- SiO2 film on the Si(111) substrate in model 2, Si atom (bonded to 4 O at 1.61 to 1.62 Å; 4.9 Å into the amorphous SiO2 from the interface) in a stack: PBEsol ΔSCF on HSE06 geometries (remark: atoms' shifts narrowly missed their lab check; one small model of the interface; the frozen core made Si's shifts 12% too large in test molecules; includes this model's interface dipole) core-level shift (CLS) of Si 2p from its mean binding energy at interior sites of the silicon layer 3.59 eV, initial-state contribution to the Si 2p core-level shift relative to the mean line inside the Si 1.29 eV, Si 2p final-state shift vs. the mean BE inside the Si layer 2.30 eV